First-principles data

r2SCAN predicts that an O vacancy with 2 N in place of 2 O beside it near the interface of orthorhombic Hf0.5Zr0.5O2(100) on amorphous Al2O3 (z = 0.7 Å into amorphous Al2O3, with z = 0 at interface 1) (remark: one site in one model; shallow levels aren't counted) has a stable charge with the Fermi level at the VBM of orthorhombic Hf0.5Zr0.5O2 of 2 e and a stable charge with the Fermi level at the CBM of orthorhombic Hf0.5Zr0.5O2 of 0.00 e.